Relaxed structures from a DFT study of interstitial H near the interface of HfO2/SiO2 on Si0.75Ge0.25(001) strained to Si

They can include metastable forms and reference structures, such as a clean host or a free molecule. Learned potentials proposed many of the starting structures, and made any amorphous part.

A periodic cell (Ge44H9Hf66O260Si200, net moment 1 μB), relaxed in HSE06:
579
Lattice="10.8885 10.8885 0 -10.8885 10.8885 0 1.0626 -0.3853 38.1647" pbc="T T T"
O -2.576 8.138 0.144
O -8.046 13.649 0.096
O 2.836 13.657 0.091
O -2.571 19.022 0.145
Si -1.415 9.273 0.208
Si -6.847 14.748 0.233
Si 4.037 14.754 0.226
Si -1.413 20.16 0.209
Si 1.594 1.746 0.336
Si 1.996 7.067 0.297
Si -6.822 9.393 0.288
Si 4.067 9.395 0.287
Si 1.593 12.638 0.334
Si 1.997 17.955 0.296
Si -3.685 6.987 0.408
Si -3.683 17.874 0.409
Si -1.757 3.568 0.501
Si -3.397 12.69 0.504
Si 7.49 12.691 0.502
Si -1.757 14.456 0.5
Si 0.243 8.146 1.506
Ge 2.824 10.951 1.55
Si 0.246 19.032 1.507
Si 3.059 5.506 1.641
Ge -5.304 8.186 1.638
Ge 5.587 8.188 1.636
Ge -8.064 10.946 1.553
Si -2.384 10.938 1.643
Si 8.506 10.938 1.64
Si -5.217 13.667 1.623
Si 5.667 13.675 1.611
Si 3.058 16.396 1.641
Ge -2.588 5.392 1.74
Ge -2.586 16.278 1.743
Ge 0.061 2.759 1.768
Ge 0.06 13.648 1.769
Si -6.596 12.263 2.941
Si 4.291 12.275 2.932
Ge 1.547 4.218 2.999
Si -1.08 6.793 2.955
Si -9.375 9.527 2.975
Si 1.51 9.533 2.972
Ge -3.879 9.618 2.979
Ge 7.012 9.619 2.976
Ge 1.546 15.107 3.001
Si -1.076 17.678 2.958
Si -3.99 4.103 3.132
Si -6.562 6.807 3.109
Si 4.329 6.808 3.106
Si -3.981 14.987 3.141
Si -1.128 1.293 3.172
Si -1.128 12.183 3.175
Ge -2.488 8.159 4.347
Ge -2.484 19.047 4.343
Si -2.56 2.718 4.409
Si 0.188 5.513 4.433
Si -7.983 8.204 4.371
Si 2.904 8.208 4.361
Si -5.283 10.935 4.381
Si 5.608 10.95 4.366
Ge -7.961 13.625 4.354
Si -2.549 13.607 4.426
Ge 2.926 13.628 4.356
Si 0.192 16.4 4.441
Si -5.249 5.48 4.517
Si 5.642 5.48 4.515
Si -10.636 10.846 4.471
Si 0.251 10.849 4.474
Si 1.556 6.863 5.742
Si 4.274 9.574 5.741
Si 6.975 12.261 5.75
Si 1.581 1.371 5.798
Si -1.183 4.101 5.754
Si 4.251 4.11 5.778
Si -3.857 6.837 5.822
Si 7.037 6.837 5.817
Si -1.153 9.522 5.773
Si -6.612 9.553 5.769
Si -3.917 12.261 5.752
Si 1.578 12.264 5.803
Si -1.164 14.988 5.779
Si 4.253 14.996 5.783
Si 1.562 17.746 5.753
Si -1.148 20.407 5.771
Si 0.174 2.736 7.122
Ge 2.894 5.489 7.146
Si 5.653 8.234 7.124
Ge -2.54 10.894 7.137
Ge 8.358 10.892 7.135
Ge -5.283 13.613 7.141
Ge 5.609 13.609 7.142
Si -2.491 5.475 7.165
Si -5.238 8.203 7.168
Ge 0.176 8.153 7.17
Si -7.929 10.936 7.167
Si 2.957 10.937 7.16
Si 0.199 13.626 7.162
Si -2.487 16.364 7.17
Ge 2.9 16.371 7.161
Ge 0.18 19.04 7.173
Si -1.144 1.368 8.52
Ge -3.891 4.119 8.538
Si 1.489 4.114 8.495
Si -6.572 6.818 8.54
Si 4.307 6.872 8.482
Ge -9.319 9.57 8.546
Ge 1.557 9.582 8.54
Si -1.164 12.264 8.527
Ge -3.899 15.011 8.539
Si 1.537 14.994 8.547
Si -1.179 6.803 8.591
Si -3.891 9.546 8.566
Si 7.005 9.537 8.553
Si -6.599 12.266 8.584
Si 4.29 12.257 8.578
Si -1.168 17.685 8.596
Si 2.874 2.798 9.825
Si 0.193 5.449 9.937
Si -5.259 5.467 9.94
Si 5.629 5.551 9.863
Si -2.537 8.187 9.943
Ge 2.958 8.184 9.943
Si 8.359 8.183 9.94
Si -5.209 10.922 9.949
Si 0.134 10.897 9.914
Si 5.689 10.915 9.927
Si 11.047 10.895 9.92
Ge 8.362 13.582 9.944
Si 2.943 13.676 9.893
Ge -7.925 8.172 9.958
Ge -2.542 13.592 9.964
Si 0.203 16.335 9.951
Si 1.571 1.393 11.147
Si 4.088 4.346 11.097
Si 1.55 12.282 11.127
Si -1.183 4.107 11.277
Si -3.906 6.823 11.28
Si 1.532 6.829 11.308
Si 6.98 6.83 11.28
Si -6.51 9.547 11.295
Si 9.7 9.538 11.348
Si 4.373 9.558 11.278
Si -1.182 14.996 11.288
Si 4.311 14.989 11.342
Si 1.561 17.69 11.329
Si -1.191 9.534 11.353
Si -3.838 12.174 11.417
Si 7.004 12.224 11.389
H -5.931 14.274 12.103
Ge 0.174 2.652 12.543
Ge -7.897 10.992 12.532
Ge 2.956 10.99 12.501
Ge 0.172 13.538 12.549
Ge -2.556 5.466 12.682
Si 2.926 5.585 12.692
Si 0.196 8.181 12.674
Ge 5.687 8.192 12.743
Ge -2.566 16.347 12.689
Si 2.983 16.405 12.687
Si 0.206 19.059 12.689
Ge -5.204 8.171 12.757
Si -2.528 10.828 12.823
Si 8.341 10.858 12.792
Si 5.663 13.611 12.753
Si -4.957 13.334 13.095
Ge 1.595 4.05 13.871
Si -9.228 9.576 13.88
Si 1.647 9.58 13.863
Ge 1.576 14.955 13.877
Si -1.135 6.827 14.065
Si -1.11 12.198 14.074
Si 4.29 12.214 14.065
Si 9.778 12.188 14.058
Si 6.992 14.975 14.146
Si -1.15 17.714 14.083
Si 4.243 6.907 14.174
Si -6.568 12.111 14.196
Si 4.235 17.765 14.181
Ge 7.042 9.517 14.342
Si -3.823 14.989 14.251
Ge -3.851 9.485 14.364
Si 2.659 2.481 15.244
Si 0.043 5.185 15.213
Si 2.645 13.381 15.23
Si 0.066 16.101 15.243
Si 0.558 0.162 15.296
Si -2.172 2.951 15.308
Si 3.262 8.763 15.34
Si 0.56 11.053 15.292
Si -5.037 5.731 15.445
Si -7.648 8.7 15.369
Si 5.059 10.414 15.381
Si -2.101 13.861 15.375
Si 5.841 5.754 15.463
Si -5.837 10.296 15.478
Si -2.624 7.794 15.627
Si 8.252 7.824 15.632
O 1.555 1.38 15.73
O 1.579 12.25 15.73
O -1.064 4.082 15.77
O -3.811 6.712 15.89
O 7.048 6.762 15.896
O -0.969 14.96 15.859
H 0.792 5.797 16.329
H 0.84 16.748 16.324
O 3.057 3.294 16.586
O 8.173 13.081 16.65
O 3.055 14.179 16.58
O 0.315 10.235 16.696
O -2.658 13.073 16.694
O 0.315 21.125 16.703
O 2.488 8.645 16.814
H 5.299 10.84 16.79
O 2.442 19.476 16.83
O 5.115 5.404 16.879
H -5.583 10.688 16.894
O 5.131 16.263 16.863
O -1.978 8.048 17.119
O -1.991 18.953 17.127
Si 1.289 9.355 17.669
Si 1.274 20.236 17.682
O -4.399 14.434 18.03
Si 2.596 3.369 18.131
Si 2.592 14.262 18.125
O 6.481 14.416 18.064
O 1.079 3.973 18.249
O -0.832 5.902 18.169
Si -3.013 13.607 18.176
Si 7.87 13.592 18.153
O -0.836 16.804 18.168
Si 5.323 4.636 18.276
O 1.078 14.872 18.251
Si 5.322 15.52 18.274
Si -1.084 7.488 18.36
O 0.344 8.242 18.366
Si -1.105 18.387 18.372
O 0.314 19.155 18.402
O -1.655 3.462 18.635
O 2.67 12.786 18.747
O -1.662 14.373 18.678
O 3.841 4.195 18.793
Si -0.379 4.479 18.812
O -8.906 10.253 18.821
O 1.97 10.257 18.827
O -8.214 12.781 18.751
O 3.835 15.09 18.786
Si -0.376 15.384 18.819
O -3.436 12.401 19.139
O 7.479 12.37 19.11
O -4.941 5.559 19.446
O 5.954 5.552 19.453
Si -8.825 11.626 19.679
Si 2.06 11.633 19.679
O -1.859 7.736 19.79
O -1.886 18.622 19.8
O 0.556 1.233 20.044
O 0.555 12.135 20.047
O -4.231 10.074 20.136
O 6.66 10.066 20.133
O -0.175 4.709 20.385
Si -3.364 11.432 20.415
Si 7.528 11.425 20.405
O -0.164 15.625 20.391
O -1.771 11.139 20.606
O 9.118 11.128 20.616
Si -4.514 5.181 20.963
O -7.968 11.452 21.03
O 2.919 11.457 21.027
Si -4.512 16.067 20.972
Si -0.503 1.013 21.216
Si -0.506 11.909 21.216
O -3.075 4.526 21.25
O -3.073 15.414 21.259
Si -1.693 7.975 21.386
Si -1.701 18.866 21.394
Hf -4.898 8.792 21.457
Hf 5.99 8.789 21.457
O -5.62 15.046 21.601
O 5.267 15.047 21.595
O -4.522 6.653 21.663
O 6.367 6.652 21.668
O 3.238 5.756 21.834
O -0.537 8.938 21.779
O -3.823 12.089 21.806
O 7.058 12.093 21.79
O 3.238 16.645 21.833
O -0.54 19.824 21.78
Hf -1.186 4.449 21.992
O -6.741 8.224 22.041
O 4.147 8.223 22.044
Hf -1.181 15.345 21.991
O -0.858 2.399 22.055
O -0.86 13.294 22.056
O -1.577 6.563 22.233
O -3.043 8.547 22.196
O 7.841 8.551 22.208
O -1.581 17.455 22.241
O 2.845 3.142 22.333
O 1.551 7.702 22.314
O 2.844 14.032 22.332
O 1.552 18.592 22.312
Si 3.877 4.365 22.359
Si 3.877 15.255 22.356
O 0.153 0.268 22.498
Si 3.01 7.185 22.536
O 0.146 11.16 22.497
Si 3.011 18.075 22.534
O -5.48 10.251 22.741
O 5.407 10.252 22.736
Hf -7.76 11.918 22.939
Hf 3.128 11.92 22.936
O 0.379 4.797 23.313
Hf 0.693 9.232 23.294
O 0.38 15.688 23.316
Hf 0.693 20.117 23.294
O -8.299 9.953 23.449
O 2.589 9.955 23.446
Hf -3.32 6.627 23.485
Hf -3.321 17.516 23.493
Hf -4.317 11.729 23.692
Hf 6.572 11.731 23.681
O -6.005 12.819 23.737
O 4.884 12.819 23.733
O 1.578 1.815 23.883
O 1.577 12.705 23.881
O 3.83 4.596 24.013
O -4.427 5.003 23.987
O 3.832 15.485 24.01
O -4.428 15.891 23.99
Hf -0.459 1.536 24.111
O -2.043 4.858 24.107
Hf -0.46 12.427 24.112
O -2.043 15.747 24.112
O 3.341 7.207 24.207
O -5.016 7.601 24.207
O 5.87 7.601 24.212
O -2.49 12.867 24.167
O 8.399 12.867 24.159
O 3.342 18.096 24.206
Hf 1.834 3.825 24.339
Hf -6.451 9.187 24.29
Hf 4.437 9.189 24.288
Hf 1.836 14.714 24.339
O 0.565 7.824 24.823
O 0.566 18.711 24.824
Hf -0.473 6.028 24.889
O -2.171 7.433 24.942
O -0.256 10.607 24.896
O 10.632 10.606 24.896
Hf -0.473 16.916 24.894
O -2.17 18.322 24.948
O -4.677 10.147 25.059
O 6.212 10.15 25.052
Hf 5.032 5.912 25.154
O -7.185 11.215 25.23
O 3.704 11.215 25.228
Hf -3.398 14.491 25.179
Hf 7.49 14.49 25.176
Hf 5.033 16.8 25.152
O 0.107 3.057 25.42
O 0.109 13.947 25.421
O 1.366 5.479 25.617
O 1.367 16.366 25.62
O -4.323 12.559 25.692
O 6.567 12.56 25.685
Hf -6.361 13.071 25.87
Hf 4.529 13.07 25.866
O 2.705 3.001 26.054
O 2.706 13.889 26.053
O -5.313 14.89 26.096
O 5.576 14.89 26.093
Hf 2.147 7.311 26.172
O -7.188 8.768 26.188
O 3.699 8.769 26.187
Hf 2.148 18.198 26.173
O -4.199 6.262 26.49
O 6.689 6.261 26.492
O 3.744 6.02 26.671
O -2.288 9.76 26.682
O 8.601 9.76 26.682
O 3.746 16.908 26.67
O -1.11 5.99 26.765
O -1.11 16.879 26.77
Hf -2.596 7.573 26.942
Hf 8.292 7.574 26.946
Hf -4.071 10.636 26.919
Hf 6.818 10.637 26.913
O 1.449 0.766 27.019
O 1.272 9.114 27.034
Hf -0.369 10.421 26.951
Hf 10.52 10.42 26.951
O 1.449 11.654 27.018
O 1.273 20.002 27.034
O -2.911 3.747 27.07
Hf -7.877 10.464 27.072
Hf 3.012 10.464 27.072
O -2.911 14.636 27.074
O -0.967 1.448 27.204
O -0.967 12.338 27.205
Hf 0.929 2.703 27.322
Hf 0.929 13.592 27.321
O -6.205 11.78 27.51
O 4.686 11.78 27.507
O -4.391 8.815 27.723
O 6.496 8.817 27.721
Hf -4.386 4.911 28.057
Hf -4.386 15.8 28.06
O 1.933 6.893 28.228
O -0.921 7.926 28.18
O 1.935 17.782 28.228
O -0.921 18.815 28.182
O -3.635 12.021 28.345
O 7.253 12.021 28.341
O -0.51 3.906 28.361
O -0.51 14.795 28.362
O 2.233 3.777 28.481
Hf -2.023 13.379 28.541
Hf 8.865 13.379 28.539
O 2.234 14.665 28.48
O -5.989 14.563 28.632
O 4.9 14.562 28.629
Hf 3.37 5.461 28.654
O -2.871 6.167 28.705
Hf 3.371 16.348 28.653
O -2.872 17.056 28.708
Hf -0.939 5.85 28.906
Hf -0.94 16.738 28.909
O -5.679 6.389 29.007
O 5.209 6.391 29.008
O -8.125 9.71 29.035
O 2.764 9.709 29.033
O -0.275 10.32 29.03
O 10.614 10.32 29.03
Hf 0.824 8.502 29.136
Hf 0.824 19.391 29.137
Hf -5.301 12.763 29.363
Hf 5.587 12.762 29.36
O 0.913 1.86 29.518
O 0.913 12.748 29.518
Hf -5.127 8.326 29.552
Hf 5.761 8.328 29.551
O -3.599 14.346 29.57
O 7.29 14.346 29.568
O -5.491 10.476 29.808
O 5.397 10.478 29.808
O -7.165 12.389 30.059
O 3.722 12.389 30.056
O 0.168 6.929 30.271
O 0.17 17.816 30.272
Hf 2.348 2.962 30.363
O -1.629 12.751 30.429
O 9.259 12.751 30.427
Hf 2.347 13.85 30.361
O 2.885 5.097 30.537
O -3.515 8.21 30.534
O 7.372 8.211 30.533
O 2.886 15.985 30.535
Hf -7.286 10.359 30.682
Hf 3.602 10.36 30.682
Hf -0.004 11.365 30.742
Hf 10.884 11.365 30.742
O -1.353 4.638 30.913
O -1.353 15.528 30.913
O 0.894 9.349 31.043
O 0.894 20.237 31.044
O -6.483 8.475 31.056
O 4.406 8.476 31.056
O -5.041 13.375 31.404
O 5.847 13.374 31.401
Hf -2.967 14.119 31.56
Hf 7.921 14.119 31.557
O 1.939 0.837 31.759
O 1.056 3.676 31.823
O 1.939 11.725 31.758
O 1.056 14.565 31.822
Si -0.312 4.484 32.127
Si -3.18 8.4 32.1
Si 7.708 8.401 32.099
Si -0.312 15.373 32.127
O 3.503 3.378 32.221
O -3.822 4.914 32.241
O 3.502 14.266 32.219
O -3.821 15.802 32.244
Hf 0.267 7.854 32.3
Hf 0.266 18.743 32.301
O 2.392 7.204 32.419
O -1.722 7.836 32.357
O -1.015 10.977 32.437
O 9.873 10.978 32.437
O 2.392 18.092 32.419
O -1.722 18.725 32.356
O -3.427 9.942 32.484
O 7.462 9.943 32.483
Hf 2.51 5.178 32.617
Hf 2.51 16.066 32.615
Si -6.066 13.478 32.672
Si 4.822 13.477 32.669
O 0.347 5.801 32.773
O -3.08 12.585 32.794
O 7.808 12.586 32.792
O 0.347 16.689 32.774
O -4.387 7.581 32.913
O 6.502 7.582 32.912
O -7.68 9.832 32.859
O 3.207 9.831 32.858
O -6.644 11.999 33.038
O 4.244 11.998 33.035
O 4.727 5.945 33.102
Hf -6.838 7.944 33.121
Hf 4.051 7.944 33.12
Si -2.482 11.127 33.087
Si 8.405 11.128 33.086
Si -8.151 11.353 33.148
Si 2.737 11.353 33.147
O 4.727 16.833 33.101
O -1.121 3.575 33.235
Si -4.514 5.932 33.248
Si 6.375 5.933 33.249
O -1.123 14.463 33.234
O -5.466 14.19 34.01
O 5.422 14.19 34.006
O 0.292 8.706 34.092
O 0.292 19.594 34.093
O 1.914 0.776 34.463
O 1.912 11.664 34.461
O 2.436 5.194 34.577
O 2.438 16.081 34.576
O -3.705 5.835 34.66
O -2.63 10.944 34.709
O 8.257 10.946 34.708
O -3.706 16.725 34.662
Si -0.911 3.421 34.894
Si -0.912 14.309 34.892
O 3.414 7.602 34.976
O 3.415 18.489 34.976
O 0.615 2.872 35.236
O 0.614 13.762 35.233
O -1.266 4.895 35.434
O -1.63 7.451 35.405
O -2.098 13.375 35.425
O 8.791 13.376 35.425
O -1.267 15.783 35.433
O -1.63 18.339 35.406
O 3.48 2.521 35.491
Si -0.136 8.126 35.525
O 3.479 13.409 35.487
Si -5.784 13.666 35.536
Si 5.102 13.669 35.533
Si -0.136 19.013 35.525
Si 1.949 1.944 35.595
Si -2.407 6.049 35.622
Si 2.438 6.442 35.598
Si 1.948 12.833 35.592
Si -2.407 16.937 35.623
Si 2.438 17.329 35.597
Si -3.089 12.116 35.719
Si 7.799 12.118 35.718
O -4.699 12.443 35.663
O 6.189 12.446 35.663
O 0.933 6.971 35.88
O 0.933 17.857 35.878
O -0.082 9.195 36.777
O -5.453 14.655 36.792
O 5.43 14.661 36.785
O -0.079 20.081 36.778
O 1.86 12.136 37.049
O 1.863 1.246 37.051
O 2.839 5.871 37.068
O -3.027 5.984 37.119
O 2.839 16.758 37.068
O -3.024 16.87 37.12
H -5.11 9.584 37.246
H 5.777 9.583 37.243
O -2.783 11.659 37.226
O 8.106 11.659 37.225
H -0.204 3.621 37.346
H -0.205 14.508 37.346
O -6.872 7.913 37.979
O 4.015 7.914 37.982
